DFT results

We ran GGA-PBE on TaW2 [I4/mmm] and found that its softest optical mode frequency at q = 0 (negative if unstable) is 159.2 1/cm. We ran GGA-PBEsol on K2SbNbO6 [Pmm2] (-2% biaxial strain in the (100) plane) and found that its effective mass of electrons is 0.26 m_e. When ZrHfGeN [R3m] is calculated with PET-MAD-S 1.6 (machine-learned potential) (remark: without LO-TO splitting), the ω_max(Γ) is 518 1/cm. We ran SCAN on a sheet of HfSe2 and found that its valence band maximum below the vacuum level is 5.89 eV. When Pb4SnS3Se2 [I4mm] (+0.5% uniaxial strain along [100]) is calculated with r²SCAN, the E_strained − E_unstrained is 0.117 meV atom⁻¹ and the uniaxial stress (tension positive) is 0.309 GPa. We ran rigid-ion Morse (force field) on Zr₂GeSiO₈ [No. 47] and found that its volume per atom is 11.0 A^3/atom. We ran GGA-PBEsol on SnGeO₄ [No. 65] and found that its effective mass of electrons is 0.16 m_e. We ran rSCAN on a 2D slab of Ni₂SeTe (remark: doubtful) and found that its WF is 5.09 eV. When Zn₃SSeTe [No. 156] (+1.5% biaxial strain in the (11-20) plane) is calculated with GGA-PBE, the strain perpendicular to the (112̄0) plane is -1.073 %. We ran AM05 on InGaO3 [Cm] and found that its calculated band-gap energy is 0.94 eV. Experiment gives InGaO3 (β-Ga2O3 type, C2/m) a band gap of 3.3 eV (approximate). When FeCo [No. 221] is calculated with MACE-MPA-0 (machine-learned potential) (remark: without LO-TO splitting), the ω_max(Γ) is 223 1/cm. We ran r²SCAN on TaNb₂C₃ [No. 71] (+2% biaxial strain in the (001) plane, other dimensions held) (remark: without LO-TO splitting) and found that its ω_max(Γ) is 616 1/cm.